- Sr2LaNbO6 (Fm-3m, no. 225): DFT (PBEsol) (remark: without LO-TO splitting) highest zone-center phonon frequency 835 cm⁻¹
- TiSn3S3Se5 (P3m1, no. 156): rev-vdW-DF2 (remark: doubtful: it includes the strain energy of another functional's geometry) formation energy -0.5 eV per atom
- RbGaTe2 (I4/mcm, no. 140): HSE06 hybrid DFT theoretical band gap 1.7 eV
- BaGa2Te4 (P4/nbm, no. 125): DFT (PBEsol) elastic constant C33 57.87 GPa, elastic constant C44 13.11 GPa, Poisson's ratio (Hill average) 0.266, longitudinal speed of sound in a polycrystal 2.768 km/s, transverse speed of sound in a polycrystal 1.564 km/s, elastic Debye temperature 160.4 K
- K2CdSnS4 (I-4, no. 82): mBEEF volume 30 Å³ per atom
- Ga4S4TeSe (Imm2), on the lattice of Al4S4TeSe: DFT (PBEsol) theoretical band gap 2.0 eV
- La2AgSi (Fm-3m, no. 225): BLYP theoretical band gap 0.0 eV
- Ba3Sr3S2Se4 (C2, no. 5): HSE06 hybrid DFT hole mass (harmonic mean over directions) 0.567 m_e, energy of mixing from Ba3SSe2 and Sr3SSe2 in the Immm structure 15.34 meV/atom
- W3Ta2C5 (P-6m2, no. 187): SevenNet-0 (machine-learned potential) (remark: without LO-TO splitting) highest zone-center phonon frequency 641 cm⁻¹
- LaRuZn (P-6m2): HSE06 hybrid DFT (remark: doubtful: it includes the strain energy of another functional's geometry) formation energy -0.2 eV per atom
- La2RhTe (R-3m, no. 166): HSE06 hybrid DFT (remark: without LO-TO splitting) highest zone-center phonon frequency 147 cm⁻¹
- Pb3HgSeTe3 (Amm2, no. 38): PET-OMAD-S (machine-learned potential) (remark: without LO-TO splitting) highest zone-center phonon frequency 141 cm⁻¹
- LiAgGa2S4 (I-42m, no. 121), (001)-plane biaxial strain: +1.2%: DFT-LDA (remark: without LO-TO splitting) highest zone-center phonon frequency 449 cm⁻¹
- chalcopyrite CuBSe2, (001)-plane biaxial strain: +0.5%: r2SCAN+D3(BJ) static dielectric constant 10
- TiPtZn (P4/nmm, no. 129): r2SCAN meta-GGA density of states within about 0.2 eV of the Fermi level 0.536 states/eV per atom, Drude plasma energy (mean over directions) 3.321 eV, Drude plasma energy (in the basal plane) 3.184 eV, Drude plasma energy (along c) 3.578 eV, resistivity times mean free path, ρλ (mean over directions) 17.10 10⁻¹⁶ Ω m², resistivity times mean free path, ρλ (in the basal plane) 18.71 10⁻¹⁶ Ω m²
- titanium arsenide (TiAs) (P63/mmc, no. 194): DFT (PBEsol) volume 17 Å³ per atom
- CoB (Pnma), -1.5% biaxial strain in the (010) plane: r2SCAN meta-GGA density of states within about 0.2 eV of the Fermi level 0.161 states/eV per atom, energy relative to the unstrained cell 5.745 meV/atom, mean in-plane stress, positive in tension -8.430 GPa
- Ru2NiAl3 (P-3m1), at 5 GPa: r2SCAN meta-GGA lowest optical phonon at the zone centre (negative if imaginary) 202.5 cm⁻¹
- Sn8S3Se4Te (R3m, no. 160): PET-MAD-S 1.6 (machine-learned potential) volume 28 Å³ per atom
- ScTiCu4GeAl (P4/mmm, no. 123): PET-OMAD-S (machine-learned potential) lowest optical phonon at the zone centre (negative if imaginary) 63.27 cm⁻¹
- LiRhS2 (P-3m1, no. 164): PET-OMat-S (machine-learned potential) volume 16 Å³ per atom
- IrPt4 (I4/m, no. 87), uniaxial [110] strain of -2%: r2SCAN meta-GGA volume 15 Å³ per atom
- VCu3 (Pm-3m, no. 221): r2SCAN meta-GGA net magnetic moment 0.8 μB per atom
- Au2CuAl (Cmmm, no. 65): r2SCAN meta-GGA formation energy -0.2 eV per atom